{"formula": "Ar impurity at the Σ9 (114)[1-10] symmetric tilt grain boundary in body-centered cubic Mo", "case": "most stable site, solute coverage of 1 atom per 0.84 nm²", "xc": "r2SCAN meta-GGA", "solute-to-nearest-Mo distance for the Ar solute [Å]": 2.53, "Q_Bader(Ar solute) [e]": -0.19, "Voronoi volume of the Ar solute [Å^3]": 20.5}